{"compound": "Cd3S2Te", "space_group": "Fdd2", "system": "(010) surface, 12.8 Å film", "method": "DFT (LDA)", "remark": "doubtful: it includes the strain energy of another functional's geometry", "specific surface energy [J m-2]": 0.4}
{"compound": "PuIn", "space_group": "P4/mmm", "system": "(110) surface, 8.8 Å film", "method": "DFT (LDA)", "specific surface energy [J m-2]": 1.2}